Computed values

| Compound | Space group | System | Theory | Remark | Formation enthalpy [eV per atom] | experimental value |
|---|---|---|---|---|---|---|
| Cr3Ge | No. 194 | - | r²SCAN | - | 0.2 | - |
| Fe2Ir2Co2GaSi | No. 115 | - | PBEsol | - | -0.3 | - |
| AlAsS2 | No. 13 | - | PBEsol | - | -0.6 | - |
| Mg3NbO4 | No. 65 | - | PBEsol | - | -2.4 | - |
| Sr2Pt3ZnSb4 | P-4m2 | - | PET-OMat-S (machine-learned potential) | - | -0.7 | - |
| C30H36Br2N2O4 | P-1 | - | LDA | - | -0.3 | - |
| In2Al4AsPSb4 | Cm | - | PET-OMAD-S (machine-learned potential) | - | -0.1 | - |
| NaLaNb2O6 | P4/mmm | - | PBEsol | - | -2.8 | - |
| VPd5Si | No. 123 | - | PBEsol | - | -0.5 | - |
| PbIrF6 | No. 148 | - | PBEsol | - | -1.8 | - |
| Cr8Ta | I4/mmm | - | PBEsol | - | 0.0 | - |
| NbAg | P4/mmm | - | LAK | - | 0.4 | - |
| BeHgSiSe4 | No. 82 | - | HSE06 | - | -0.5 | - |
| MgSn2As2 | No. 36 | - | PBEsol | - | -0.1 | - |
| La2AsBi | P4/mmm | - | r²SCAN | - | -1.5 | - |
| Cu3AuIn5Sn3 | No. 8 | - | BEEF-vdW | doubtful: it includes the strain energy of another functional's geometry | 0.0 | - |
| B2 CaCd | Pm-3m | - | PET-MAD-S 1.6 (machine-learned potential) | - | -0.4 | - |
| Co2NiIr2Al5 | P1 | P1 order | HSE06 | doubtful: it includes the strain energy of another functional's geometry | -0.8 | - |
| NiAuIn | No. 74 | - | r²SCAN | - | -0.2 | - |
| BaSrMgGa2Sb4 | Cm | - | r²SCAN | - | -0.7 | - |
| Au2HgSiSeTe3 | No. 1 | - | vdW-DF-cx | doubtful: it includes the strain energy of another functional's geometry | 0.1 | - |
| Ta2W7 | No. 164 | - | BEEF-vdW | doubtful: it includes the strain energy of another functional's geometry | -0.1 | - |
| K3AlF6 | No. 139 | - | rSCAN | doubtful: it includes the strain energy of another functional's geometry | -3.3 | K3AlF6 (I41/a): formation enthalpy -795 kcal/mol (298 K) |
| LaZnIn | No. 186 | - | HSE06 | doubtful: it includes the strain energy of another functional's geometry | -0.6 | - |
| Ta4Ge3P | R-3m | - | WC | doubtful: it includes the strain energy of another functional's geometry | -0.1 | - |
| LaTiNO2 | No. 51 | - | r²SCAN | - | -3.0 | - |
| BaCa2Ag2Ga2 | No. 166 | - | rSCAN | doubtful: it includes the strain energy of another functional's geometry | -0.4 | - |
| In4AlN2As3 | No. 8 | - | LDA | - | -0.2 | - |
| SrCuS2 | No. 123 | - | TPSS | doubtful: it includes the strain energy of another functional's geometry | -1.1 | - |
| Sc2PdAl4Ge2 | No. 139 | - | PET-OMat-S (machine-learned potential) | - | -0.6 | - |
| Ti2AlRuN4 | No. 187 | - | MS-PBEl | - | -0.6 | - |
| WMoS2Te2 | P-3m1 | - | r²SCAN+D3(BJ) | - | -0.6 | - |